Calculations on W substituting for Ni at the coincidence interface of NiAl(110) with bcc Ta(110) (one solute atom per 0.70 nm², matched at 2:3 surface cells, rotated by 0°, Ta strained by 0.1% and 0.1%) with DFT (PBEsol) (remark: not checked against measurements; an idealized interface, with no sites tried inside the Ta) yield a solute binding energy at the most stable site relative to a substitutional site in bulk NiAl, negative if bound of -0.89 eV. Calculations on an O atom (bonded to 2 Ga and 1 Zn; 2.49 Å from the defect) at an O vacancy (charge +2; the missing O was bonded to 2 Ga and 1 Zn; nearest metals Ga at 2.0 Å, Zn at 2.2 Å, Ga at 2.2 Å, Ga at 2.9 Å and Ga at 2.9 Å) in a-InGaZnO (In:Ga:Zn = 1:3:2) with DFT (r2SCAN) (remark: not checked against measurements; a learned potential made the glass; without the cell's charged background, about 0.2 eV higher per unit of positive charge; with the core hole its sign may differ) yield an initial-state oxygen 1s core-electron binding energy minus its mean value in the film without defects of 0.41 eV and an O 1s binding energy shift without final-state effects, relative to the same atom in the absence of the defect of 0.67 eV. With finite-field PBEsol, we obtain for those unreacted O-H bonds that were held in place (3 per cell) around the step O-H* + MoOCl4 → O-MoOCl3* + HCl on hydroxylated m-HfO2(-111) surface (OH coverage: 2.3 nm⁻² terminal, 2.3 nm⁻² bridging) (1.3 nm² cell) (remark: not checked against measurements; other bonds also changed, which the equation doesn't show; the product may have lower forms; each bond is taken as a local mode) a total stretching-mode intensity I_IR after the reaction step (surface-normal field) of 47 km/mol. Calculations on one impact of a neutral 25 eV Ne atom on Si0.5Ge0.5(100)-(2×1), with one Cl on each dimer atom (incident along the normal, aimed at a point 0.1 Å from the highest Si atom, on a line that passes 0.64 Å from Cl 1.9 Å above the top and 0.10 Å from Si at the top, slab at 0 K, depths below the host's highest atom, negative above it) with r²SCAN molecular dynamics (remark: one trajectory, not a mean) yield a kinetic energy (KE) of the bombarding particle after 0.8 fs of 24.99 eV, a kinetic energy (KE) of the bombarding particle after 5 fs of 24.84 eV, a kinetic energy (KE) of the bombarding particle after 9.3 fs of 23.14 eV, a kinetic energy (KE) of the bombarding particle after 14 fs of 13.17 eV, a kinetic energy (KE) of the bombarding particle after 16.5 fs of 7.41 eV and a kinetic energy (KE) of the bombarding particle after 22.2 fs of 7.92 eV. Calculations on an O atom (bonded to 1 Ga and 2 Zn at 1.81 to 1.90 Å) in amorphous Ga-Zn-O with Ga:Zn = 1:1 (defect-free, quenched sample 7) with HSE06 on r²SCAN geometries (remark: such values missed their lab check; a learned potential made the glass) yield a NQCC C_Q for ¹⁷O of 4.59 MHz. Calculations on inward hopping of N at the Si termination of tetragonal WSi2(112) (the most weakly bound atom of an adsorbed layer of 9.7 N atoms/nm² (8 per cell), with the others left on the surface, from its most stable site up to 2.15 Å deep to that 2.15 to 4.3 Å deep) with BEEF-vdW + harmonic transition-state theory on rescaled rev-vdW-DF2 geometries and vibrations (remark: not checked against measurements; the layer reconstructs the surface, and other reconstructions may be lower) yield a log₁₀ k (T = 200 °C, k in s⁻¹) of -20.3, a log₁₀ k (T = 300 °C, k in s⁻¹) of -14.5 and a log₁₀ k (T = 400 °C, k in s⁻¹) of -10.4. With G0W0@ωB97X-D3(BJ)//ωB97X-D3(BJ), we obtain for gaseous CoCl2(PH3) (name: dichloro(phosphine)cobalt) (remark: not checked against measurements) an electron binding energy of occupied level 25, numbered downward from the highest with degenerate levels taken together of 23.9 eV. With RPBE//rev-vdW-DF2, we obtain for the reaction Ru(C2H5)Cp(CO)2* → Ru(C2H5)(CO)2* + (Cp)* on Ru(0001) precovered with 5.0 C2H5 per nm² (1.59 nm² cell) (remark: the layer rearranges into a higher form than its reference, and a lower one may exist; the search may have missed a lower arrangement of the layer; only an estimate, as no saddle converged; it binds differently on the clean surface; the clean surface's value is doubtful) a change in transition-state energy from the clean surface, with both energies relative to the gas of 3.36 eV. Calculations on a V_C-Mg_C pair in carbon (C) [Fd-3m] (charge -1, spin 3/2, about C2h symmetry) with PBEsol on HSE06 geometries (remark: such values missed their lab check; the ground state is unsure; not a gapped ground state in this method; not corrected for spin contamination; values under 150 MHz may be the supercell's) yield a ZFS parameter D (spin-spin only) of 510 MHz and an unsigned ZFS E value (electron spin dipolar term only) of 18 MHz. Calculations on an ordered monolayer of the silanetriol C8H20O3Si (O-H* + R-Si(OH)3 → O-Si(OH)2R* + H2O, R = octyl) on m-ZrO2(-111) (hydroxylated, 4.5 bridging OH per nm²) with optB88-vdW on rev-vdW-DF2 geometries (remark: not checked against measurements; the silanes aren't cross-linked; a small difference, which magnifies errors; at one density or more, includes a rearrangement of the surface; at one density or more, protons moved, so the layer isn't quite the equation's product) yield a differential reaction energy per molecule from 2.25 to 4.51 molecules/nm² (negative = favorable) of -1.5 eV. Calculations on the gas-phase protolysis Co(EtCp)2 + CH3OH → Co(CH3O)(EtCp) + EtCpH (EtCpH: 1-ethylcyclopentadiene) with r²SCAN-D4//ωB97X-D3(BJ) (remark: the same calculation in ωB97M-V missed its lab check on activation energies; the saddle lies below the separated products) yield a ΔH_act at 298 K (quartet PES, separated reactants as zero) of 86.0 kJ mol⁻¹. With rev-vdW-DF2, we obtain for cyclo[CH2CHCHCHCHCH] adsorbed on Si/Ti-terminated C54-TiSi2(131) (axes a < b < c) a net atoms-in-molecules (AIM) charge of the adsorbate of -1.22 e, a ΔΦ upon adsorption (1 adsorbate per 1.11 nm²) of -0.31 eV and an upper end of the adsorbate's harmonic vibrational spectrum of 3090 cm^-1.